GAM gives SrPd3B in Imma, No. 74 a mean density of states in a window of roughly ±0.2 eV centred on EF of 0.315 states/eV per atom.
DFT-PBEsol gives Tl3SeO4F in I4/mcm an atomic volume of 18.3 Å³/atom.
SOGGA predicts that Y2FeC in Immm, No. 71 (ε_biax = +1% in the (001) plane, all other strains zero) has a calculated bandgap energy of 0.00 eV.
DFT-PBEsol predicts that Zr4Pd3Au in Pm, No. 6 has a mean density of states in a window of roughly ±0.2 eV centred on EF of 0.990 states/eV per atom.
PBEsol+DMFT predicts that Ru4CoNi3 in Imm2, No. 44 has a largest persistent d-electron local moment in the paramagnet of 0.509 μB, a largest unscreened (instantaneous) d-shell local moment of 1.593 μB and a quasiparticle mass renormalization of 1.486.
DFT (LDA) predicts that ZrTiO4 in P-42_1m, No. 113 (+2% strain applied along the [001] axis) has a hole eff. mass (directional harmonic avg.) of 2.075 m_e, an energy relative to the unstrained structure of 5.213 meV/atom and a uniaxial stress σ (positive in tension) of 7.475 GPa.
PET-OMAD-S (machine-learned potential) gives InAlPSb in Pmc2_1, No. 26 (remark: without LO-TO splitting) a highest-frequency Γ mode without LO–TO splitting of 378 cm-1.
PBE0-1/3 gives BeCN2 in I-42d, No. 122 an atomic volume of 9.4 Å³/atom.